When Cl substituting for O (site 2 of 2) in SrCaTi2O6 in I-42m (16.7% Cl) is calculated with GGA-PBEsol, the calculated maximum bandgap in the neighbourhood of the Fermi energy is 2.303 eV and the calculated HOMO-LUMO energy gap ΔEHL is 0.000 eV. When a V_Si[0] center (site 3 of 4) in triclinic SiO2 in P1, triclinic (periodic cell with 24 atoms) is calculated with HSE06@PBE, the calculated maximum bandgap in the neighbourhood of the Fermi energy is 3.497 eV, the calculated HOMO-LUMO energy gap ΔEHL is 1.794 eV, the total spin moment per cell is 2 μB and the largest local magnetic moment (spin contribution) is 0.462 μB. In the lab, undoped SiO2 (hexagonal, P3121) shows a band gap of 8.9 eV (direct). We ran PBE+D3(BJ) on trigonal Mo2SSe2Te in P3m1, trigonal and found that its calculated maximum bandgap in the neighbourhood of the Fermi energy is 0.234 eV and its calculated HOMO-LUMO energy gap ΔEHL is 0.234 eV. When monoclinic magnesium cadmium zinc oxide (MgCdZn2O4) in Pm, monoclinic is calculated with GGA-PBE, the calculated maximum bandgap in the neighbourhood of the Fermi energy is 0.811 eV and the calculated HOMO-LUMO energy gap ΔEHL is 0.811 eV.